Computed values

| Crystal | Symmetry | System | Theory | Remark | Result |
|---|---|---|---|---|---|
| BeCs2F4 | Pnma | electron carriers | r2SCAN + spin-orbit coupling | - | Seebeck coefficient at 900 K (doping 1e+18 per cm³) -537 μV/K; Seebeck coefficient at 900 K (doping 1e+19 per cm³) -340 μV/K; Seebeck coefficient at 900 K (doping 1e+20 per cm³) -158 μV/K |
| BaI2O6 | C2/c | 300 K | DFT (r2SCAN) | - | median speed (heat carriers along the worst direction) 1.1 km/s; median lifetime (heat carriers along the worst direction) 5.4 ps |
| Ge2O7SrTi | C2 | electron carriers | r2SCAN + spin-orbit coupling | The electrons are so heavy that they may hop rather than move in bands, which the calculation assumes | Seebeck coefficient at 300 K (doping 1e+18 per cm³) -760 μV/K; Seebeck coefficient at 300 K (doping 1e+19 per cm³) -562 μV/K; Seebeck coefficient at 300 K (doping 1e+20 per cm³) -364 μV/K; Seebeck coefficient at 300 K (doping 1e+21 per cm³) -170 μV/K |
| BaF6GaIn | P3m1 | - | DFT (r2SCAN) | - | static dielectric constant 26 |